Computed values

r2SCANh gives Sc15Bi16AsO48 (R3, #146) an E_f of -2.44 eV per atom.
r2SCAN+rVV10 predicts that Na3ErBr6 (P21/c) has a B0 of 22 GPa.
r2SCAN meta-GGA gives Na2Mn2C12O12·2H2O (P2_1/c, #14) a G of 20 GPa and an E of 51 GPa.
r2SCAN meta-GGA predicts that Pt8Y3Rb (R3m, #160) has an E_f of -0.90 eV per atom.
r2SCAN meta-GGA gives Mg2LuSbO6(11-20) surface (R3, #146) a surface energy γ of 1.71 J/m2.
r2SCAN+U gives a neutral V vacancy in HfVO4 (P2/c) a vacancy-induced change in total magnetic moment of 1 Bohr magnetons.
r2SCAN+rVV10 gives Ba5SrO6 (C2/m) a magnetization M of 0.00 μ_B/atom.
r2SCAN meta-GGA gives Hf5BN4 (Cmcm, #63) an E_f of -1.66 eV per atom.